(101)-oriented alpha-cristobalite SiO₂ with 4.9 Q3 Si-OH surface sites per nm², band of the wag of CH2 bonded to two C (one mode per cell) at the reacting site after the step O-H* + Si(nPr)Cl3 → O-Si(nPr)Cl2* + HCl, A_cell = 1.6 nm²
functional: rev-vdW-DF2
remark: not checked against measurements; the product may have lower forms
infrared intensity (per cell, field normal to the surface): 0.2 km/mol

NH₂/H-terminated Si(100)-(2×1) (one of each per dimer, all NH₂ on the same side of the dimer row), band of the rock of NH2 bonded to Si (mixed with the Si-N stretch of NH2 bonded to Si; the lower in wavenumber of 2 such; 3 modes per cell) at the reacting site after the step N-H* + MoO2Cl2 → N-MoO2Cl* + HCl, A_cell = 1.2 nm²
functional: PBEsol
remark: not checked against measurements; the product may have lower forms
infrared intensity (per cell, field normal to the surface): 1.4 km/mol